## B1 HfC, (0 0 1) surface, slab thickness = 4.6 Å
vdW-DF2 results
remark: doubtful
density of states within about 0.2 eV of the Fermi level: 0.124 states/eV per atom

## Nb, (110)-oriented film, ca. 12 Å thick, outermost niobium exchanged for manganese
PBE results
density of states within about 0.2 eV of the Fermi level: 1.226 states/eV per atom
spin polarisation near the Fermi level: -20.53 %
largest spin moment on one atom: 3.355 μB

## Ta2PdS6 (C2/m, monoclinic)
LDA results
density of states within about 0.2 eV of the Fermi level: 0.155 states/eV per atom

## C49 HfSi2 (Cmcm, orthorhombic), (0 0 1) surface, slab thickness = 7.3 Å
r2SCAN results
remark: doubtful
density of states within about 0.2 eV of the Fermi level: 0.328 states/eV per atom

## Cr, (001) film, about 10 Å thick, with Ni for the outermost Cr
PBE results
density of states within about 0.2 eV of the Fermi level: 1.224 states/eV per atom
largest spin moment on one atom: 0.000 μB

## GaSb (I-4m2, tetragonal)
RPBE+D3 results
density of states within about 0.2 eV of the Fermi level: 0.397 states/eV per atom
mean Fermi velocity: 12.03 10⁵ m/s

## Ni2CuSn (Ama2), (100) surface, 6.5 Å film
RPBE results
density of states within about 0.2 eV of the Fermi level: 0.728 states/eV per atom

## IrNiGe2 (Pmn21, orthorhombic)
PBEsol results
remark: doubtful
density of states within about 0.2 eV of the Fermi level: 0.198 states/eV per atom

## VNbCN (P3m1, trigonal)
PBEsol results
density of states within about 0.2 eV of the Fermi level: 0.647 states/eV per atom
mean Fermi velocity: 2.816 10⁵ m/s
shear modulus (Hill average): 177.6 GPa
Young's modulus (Hill average): 447.7 GPa
elastic constant C11: 534.6 GPa
elastic constant C12: 208.7 GPa

## 3C-Ag, (1 1 1) surface, slab thickness = 9.4 Å
PBE results
density of states within about 0.2 eV of the Fermi level: 0.305 states/eV per atom

## HfNbC2 (R-3m, rhombohedral)
PBE results
density of states within about 0.2 eV of the Fermi level: 0.327 states/eV per atom
mean Fermi velocity: 6.261 10⁵ m/s

## GeSiCSn (P3m1, trigonal), (11-20) surface, slab thickness = 5.6 Å
PBE+D3(BJ) results
density of states within about 0.2 eV of the Fermi level: 0.361 states/eV per atom

## PdNiGe2 (P21/m, monoclinic)
LDA results
density of states within about 0.2 eV of the Fermi level: 0.348 states/eV per atom

## CuIn2 (C2/m, monoclinic), (0 1 0) surface, slab thickness = 5.3 Å
LDA results
remark: doubtful
density of states within about 0.2 eV of the Fermi level: 0.502 states/eV per atom

## rock-salt HfN (Fm-3m, cubic), (1 1 0) surface, slab thickness = 9.6 Å
LDA results
density of states within about 0.2 eV of the Fermi level: 0.401 states/eV per atom

## ZrB2, (11-20)-oriented film, approximately 9 Å thick
WC results
density of states within about 0.2 eV of the Fermi level: 0.435 states/eV per atom